an unsupported 8-cation-layer HfO$_2$ (110) slab cleaved from the monoclinic P21/c phase (with 5 H2O taken up on each face per 38 Å² cell) was studied in one-shot HSE06 on r2SCAN+rVV10 orbitals and geometries (remark: the same calculation in r2SCAN+rVV10 missed its lab check), where its surface energy (mean of both faces, relative to the crystal and free H2O at 0 K) equals -0.64 J/m² and its energy change from the bare film (per H2O taken up, negative if favorable) equals -1.017 eV.
Within r2SCAN on r2SCAN+rVV10 geometries, a free-standing (011) film of 5 cation layers cut from monoclinic (P21/c) ZrO2 (bare) (remark: not checked against measurements) is found to have a surface energy (mean of both faces) of 1.73 J/m², an energy relative to the bulk monoclinic (P21/c) phase of 818.4 meV per cation and a magnitude of the difference between its faces' vacuum levels of 0.38 eV.
a self-supporting (001)-cut sheet of tetragonal anatase (I41/amd) TiO$_2$ made up of 6 layers of cations (2×2 cell, with 6 H2O taken up on each face per 57 Å² cell) was studied in LDA on r2SCAN+rVV10 geometries (remark: the same calculation in r2SCAN+rVV10 missed its lab check), where its surface energy (mean of both faces, relative to the crystal and free H2O at 0 K) equals -0.94 J/m² and its energy change from the bare film (per H2O taken up, negative if favorable) equals -1.346 eV.
a (11$\bar{2}$0) slab in vacuum with 10 cation layers cleaved from bulk wurtzite ZnO (space group P6_3mc) (with 3 HF taken up on each face per 29 Å² cell) was studied in r2SCAN on r2SCAN+rVV10 geometries (remark: not checked against measurements), where its surface energy (mean of both faces, relative to the crystal and free HF at 0 K) equals -1.24 J/m², its energy relative to the bulk wurtzite (P63mc) phase and free HF at 0 K equals -224.4 meV per cation and its energy change from the bare film (per HF taken up, negative if favorable) equals -1.453 eV.
Within r2SCAN+rVV10, a free-standing Hf$_{0.5}$Zr$_{0.5}$O$_2$ slab (parent phase: tetragonal P42/nmc, orientation: (101), cation layers: 5) (indexed on a 3.6 × 3.6 × 5.2 Å cell, Hf and Zr in alternate planes, with 1 × (O added as a peroxide) on each face per 45 Å² cell) (remark: not checked against measurements) is found to have a surface energy (mean of both faces, relative to the crystal and free O2 at 0 K) of 1.46 J/m², an energy relative to the bulk monoclinic (P21/c) phase and free O2 at 0 K of 506.0 meV per cation, an energy of the crystal that it was cut from relative to the bulk monoclinic (P21/c) phase of 94.9 meV per cation, an energy change from the bare film (per O added as a peroxide, taking up O2, negative if favorable) of -0.130 eV, a magnitude of the difference between its faces' vacuum levels of 0.01 eV and a change in ionisation energy from the bare film (from the bulk band edge, mean of both faces) of 0.61 eV.
Within r2SCAN on r2SCAN+rVV10 geometries, a (10$\bar{1}$0) slab in vacuum with 6 cation layers cleaved from bulk wurtzite AlN (space group P6_3mc) (2×1 cell, with 2 HCl taken up on each face per 31 Å² cell) (remark: not checked against measurements) is found to have a surface energy (mean of both faces, relative to the crystal and free HCl at 0 K) of -0.79 J/m², an energy relative to the bulk wurtzite (P63mc) phase and free HCl at 0 K of -127.2 meV per cation and an energy change from the bare film (per HCl taken up, negative if favorable) of -3.118 eV.
Within PBEsol on r2SCAN+rVV10 geometries, a free-standing β-Ga$_2$O$_3$ (001) slab (C2/m phase) with 3 cation layers (indexed on a 12.2 × 3.0 × 5.8 Å cell, bare) (remark: not checked against measurements; it may have no barrier to the lower form; only metastable) is found to have a surface energy (mean of both faces) of 1.52 J/m², an energy relative to the bulk β (C2/m) phase of 590.3 meV per cation and a magnitude of the difference between its faces' vacuum levels of 0.10 eV.
Within PBEsol on r2SCAN+rVV10 geometries, a free-standing (101) film of 6 cation layers cut from rutile (P42/mnm) SnO2 (at -2% biaxial strain, bare) (remark: not checked against measurements) is found to have a surface energy (mean of both faces, relative to the equally strained crystal) of 1.49 J/m², an energy relative to the bulk rutile (P42/mnm) phase without strain of 446.0 meV per cation, an energy of the equally strained crystal that it was cut from relative to the bulk rutile (P42/mnm) phase without strain of 40.7 meV per cation and a magnitude of the difference between its faces' vacuum levels of 0.00 eV.